According to r2SCAN, the Co-doped Σ5 (001) twist grain boundary of fcc Cu (solute coverage 1.56 atoms/nm²) (remark: this method missed its lab check; the functionals disagree on the sign) has a segregation energy at the most stable site, relative to the most stable site in bulk Cu (negative = bound) of -0.07 eV.